Calculations on a Co_La center in A-La2O3 (charge -1, spin 3/2, about C3v symmetry, nucleus: La with 7 O at 2.33 to 2.81 Å, 3.3 Å from the atom with the most spin, mean of 3 alike) with hybrid DFT (HSE06) (remark: hardly checked against measurements for such a metal; the isotropic part lacks core polarization) yield a smallest-magnitude principal value of the HFC tensor A(¹³⁹La) of -0.13 MHz, an intermediate-magnitude principal value of the ¹³⁹La hyperfine tensor of -0.28 MHz and a principal ¹³⁹La hyperfine coupling of largest magnitude of 0.60 MHz.